Simulation summary

SnO (stannous oxide) in Pca2$_1$, #29 / r2SCAN+rVV10 / density: 5.900 g/cm³ / mean distance to the nearest neighbour: 2.108 Å / lattice constant a: 5.338 Å / lattice constant b: 5.611 Å / lattice constant c: 5.063 Å / mean distance from Sn to its 3 nearest neighbours: 2.118 Å [measured: SnO (tP4, P4/nmm): density 6.45 g/cm³]
MnCu$_3$Al$_4$ in P4/mmm, #123, neutral Al vacancy (14-fold site), 32-atom cell / DFT (r2SCAN) / density of states within about 0.4 eV of the Fermi level: 0.290 states/eV per atom / spin polarisation near the Fermi level: -8.93 % / net spin moment of the cell: 12.24 μB / largest spin moment on one atom: 3.252 μB